Calculated properties

Crystal  Space group  System  Method  Result
InGe6Se8  R-3  -  r²SCAN+rVV10  Bader volume averaged over In sites 16.6 Å3; Bader volume averaged over Ge sites 20.0 Å3; Bader volume averaged over Se sites 29.9 Å3
Ag2MnAlS4  I-4  -  r2SCAN meta-GGA  elastic stiffness C11 76.8 GPa; elastic stiffness C12 63.6 GPa; elastic stiffness C13 58.7 GPa; elastic stiffness C33 77.3 GPa; elastic stiffness C44 18.2 GPa; elastic stiffness C66 21.9 GPa
Fe3Ni3Al2  Pmmm  -  r2SCAN meta-GGA  ε″ (interband, 3 eV) 12; ε″ (interband, 5 eV) 7.0
Y3Mg3C  Fd-3m  -  r2SCAN meta-GGA  incompressibility 61 GPa
Na2GeOS2  Cmc21  -  r²SCAN shifted to the HSE06 gap  energy at which direct absorption first reaches 1 per micrometre 4.17 eV; calculated offset of the absorption onset above the band gap 0.48 eV; energy at which direct absorption first reaches 10 per micrometre 4.65 eV; coefficient of direct absorption for 589 nm light 0.00 per μm; theoretical maximum power conversion efficiency of a 0.5 μm thick solar cell from direct absorption 0.0 %
SnVSbO6  P42nm  -  r²SCAN+U  B/G ratio 2.15; longitudinal speed of sound 7.46 km s⁻¹; transverse wave speed cT 3.99 km s⁻¹; vm 4.46 km s⁻¹; characteristic Debye temperature Θ 590 K; minimal lattice thermal conductivity (k_min) 1.7 W/m-K
FeCu3  R-3m  -  r2SCAN meta-GGA  average volume per atom 12 Å^3/atom
MoCoIr2  Amm2  193Ir Mössbauer spectrum  r2SCAN meta-GGA  mean isomer shift δ with respect to metallic iridium 0.95 mm/s
Sc2MoRu5B2  P4/mbm  -  r2SCAN meta-GGA  L* value 81; redness (a*) -1; CIE 1976 b* coordinate 1; CIE 1976 a,b chroma 1
Rb3La2NpTe6  C2/m  -  r²SCAN+rVV10  4p orbital population per Rb atom (occupied states) 6.0; normalized first moment of the occupied Rb 4p projected density of states about the VBM -11.38 eV; 5d orbital population per La atom (occupied states) 1.8; 4f orbital population per La atom (occupied states) 0.2; normalized first moment of the occupied La 4f projected density of states about the VBM -1.34 eV; 6d orbital population per Np atom (occupied states) 1.9
La4IrIn2  C2/m  -  r2SCAN meta-GGA  ΔEf -0.6 eV per atom
TlCuGa2Br8  P-3  -  HSE06 hybrid DFT  calculated Eg 3.2 eV